At the DFT-PBEsol level, BaSb2O6 (Pbam) shows a calculated smallest direct gap of 1.522 eV.

According to DFT-r2SCAN, SC16 GaAs (+3% strain along the [001] axis, no transverse cell relaxation) has a mean distance to the nearest neighbour of 2.423 Å, a shortest distance from As to its first shell of neighbours of 2.423 Å and a longest distance from As to its first shell of neighbours of 2.555 Å.